| Compound | Symmetry | System | Theory | Result |
|---|---|---|---|---|
| indium gallium fluoride InGa2F9 | P321, trigonal | - | r2SCAN meta-GGA | powder d_eff 0.12 pm/V; maximum SHG coefficient d for parallel pump and harmonic polarizations 0.17 pm/V; Miller's delta 0.064 pm/V |
| BiCa2Ba2PO | I4mm, tetragonal | at 300 kelvin | r2SCAN+rVV10 | phononic part of the thermal conductivity 2.8 W/mK; isotopically pure lattice thermal conductivity 2.8 W/mK; polycrystalline lattice thermal conductivity (100 nm grain size) 1.8 W/mK; lattice thermal diffusivity (D_lat) 2.0 mm²/s; CV 1.38 MJ/(m³ K); heat-capacity-weighted phonon–phonon linewidth in per cent of frequency 2.4 |